Computed values

Compound & Space group & Theory & Result \\
\hline
Li3IrAl2 & P-3m1 & r2SCAN & cell volume per atom 14.9 Å3/atom \\
Al1 Ga5 Li2 Mg2 & P4/mmm & PBEsol & crystal density 4.31 g/cc; density of states at the Fermi level 0.32 per eV per atom \\
Cs1 Ga1 O2 & Fd-3m & r2SCAN & theoretical minimum vertical gap between the valence and conduction bands 3.83 eV \\
Ni3 P10 Si7 & C2 & r2SCAN & formation energy -0.31 eV per atom \\
Hg3 Rb2 S4 & Ibam & r2SCAN+rVV10 & cell volume per atom 27.2 Å3/atom \\
Bi1 F1 Rb2 S2 & P-3m1 & r2SCAN+rVV10 & magnetization M 0.00 μ_B/atom \\
KTlBi2S4 & P2/m & r2SCAN & electron effective mass m* 0.25 m0 \\
I2 O5 Sc2 Sr3 & I2_13 & r2SCAN+rVV10 & crystal density 4.37 g/cc; decomposition energy (negative if stable) 146 meV/atom; cohesive energy 5.65 eV per atom \\